Computed values

PBE0-D3(BJ)//ωB97X-D3(BJ) run on gaseous Cr(CO)4, name: tetracarbonylchromium (remark: not checked against measurements) finished: EA (vertical) = 1.56 eV, adiabatic electron affinity (EA_a) = 1.81 eV, E(neutral) − E(anion) at the anion's equilibrium geometry = 2.01 eV
ωB97M-V//ωB97X-D3(BJ) run on gaseous MnH(CO)2, name: dicarbonylhydridomanganese (remark: not checked against measurements; a ground state's spin is unsure; spin-contaminated) finished: EA (vertical) = 0.87 eV, adiabatic electron affinity (EA_a) = 1.24 eV
B2GP-PLYP-D3(BJ)//ωB97X-D3(BJ) run on gaseous WHF, name: fluorohydridotungsten (remark: not checked against measurements; spin-contaminated) finished: EA (vertical) = 1.00 eV
ωB97M-V//ωB97X-D3(BJ) run on gaseous VCl3(NHMe), name: trichloro(methylamido)vanadium (remark: not checked against measurements) finished: EA (vertical) = 2.59 eV, adiabatic electron affinity (EA_a) = 3.19 eV, E(neutral) − E(anion) at the anion's equilibrium geometry = 3.63 eV
B2GP-PLYP-D3(BJ)//ωB97X-D3(BJ) run on gaseous FeBr(CO)4, name: bromotetracarbonyliron (remark: not checked against measurements; the double hybrid and the other functionals disagree) finished: EA (vertical) = 3.12 eV, adiabatic electron affinity (EA_a) = 3.92 eV, E(neutral) − E(anion) at the anion's equilibrium geometry = 4.58 eV
PBE0-D3(BJ)//ωB97X-D3(BJ) run on gaseous RhI(CO)3, name: tricarbonyliodorhodium (remark: not checked against measurements; probably a little low, as the bonds to iodine come out too short) finished: EA (vertical) = 1.32 eV, E(neutral) − E(anion) at the anion's equilibrium geometry = 2.61 eV
PBE0-D3(BJ)//ωB97X-D3(BJ) run on gaseous TaO, name: tantalum monoxide (remark: not checked against measurements; includes a large, rough spin-orbit shift) finished: EA (vertical) = 0.93 eV, adiabatic electron affinity (EA_a) = 0.95 eV, E(neutral) − E(anion) at the anion's equilibrium geometry = 1.04 eV
r²SCAN-D4//ωB97X-D3(BJ) run on gaseous Ni(C2H4)(CO), name: carbonyl(ethylene)nickel (remark: not checked against measurements) finished: EA (vertical) = 0.46 eV